Calculated properties

crystal & case & method & average length of the stretching bonds [Å] \\
\hline
OH-terminated α-cristobalite SiO2(101) with 4.9 single Si-OH groups per nm² & band of the O-H stretch of OH bonded to Hf (the highest in wavenumber of 3 such; one mode per cell) at the reacting site before the step Hf-O-H* + Ti(OMe)4 → Hf-O-Ti(OMe)3* + MeOH (earlier: HfCl4 binds at O-H and loses Cl as HCl, then H2O replaces the grafted group's Cl with OH, releasing HCl (three times)), slab model with a cell area of 1.6 nm² & rev-vdW-DF2 & 0.964 \\